First-principles data

crystal, case, functional, remark, result
a free-standing (110) film of 8 cation layers cut from monoclinic (P21/c) Hf0.5Zr0.5O2, "Hf and Zr in alternate planes, with 1 HF taken up on each face per 38 Å² cell", r²SCAN+rVV10, not checked against measurements; sensitive to the arrangement of H, average bond length in cation layer 1 from the surface with the higher vacuum level 2.079 Å; average bond length in cation layer 2 from the surface with the higher vacuum level 2.137 Å; average bond length in cation layer 3 from the surface with the higher vacuum level 2.127 Å; average bond length in cation layer 4 from the surface with the higher vacuum level 2.133 Å; average bond length in cation layer 5 from the surface with the higher vacuum level 2.134 Å; average bond length in cation layer 6 from the surface with the higher vacuum level 2.127 Å
"free-standing rs-GaN(100) (bulk space group Fm-3m, thickness of 8 cation layers)", "2×2 cell, with 2 H2O taken up on each face per 36 Å² cell", r²SCAN+rVV10, not checked against measurements; it may have no barrier to the lower form; only metastable, average nearest-neighbour bond length in cation plane 1 counted inwards from the surface (mean of upper and lower faces) 1.933 Å; average nearest-neighbour bond length in cation plane 2 counted inwards from the surface (mean of upper and lower faces) 2.115 Å; average nearest-neighbour bond length in cation plane 3 counted inwards from the surface (mean of upper and lower faces) 2.104 Å; average nearest-neighbour bond length in cation plane 4 counted inwards from the surface (mean of upper and lower faces) 2.108 Å
"free-standing (0001) film of hexagonal La₂O₃, space group P-3m1, 8 cation layers thick", "indexed on a 3.9 × 3.9 × 6.1 Å cell, bare", r²SCAN+rVV10, not checked against measurements, average nearest-neighbour bond length in cation plane 1 counted inwards from the surface (mean of upper and lower faces) 2.438 Å; average nearest-neighbour bond length in cation plane 2 counted inwards from the surface (mean of upper and lower faces) 2.451 Å; average nearest-neighbour bond length in cation plane 3 counted inwards from the surface (mean of upper and lower faces) 2.450 Å; average nearest-neighbour bond length in cation plane 4 counted inwards from the surface (mean of upper and lower faces) 2.450 Å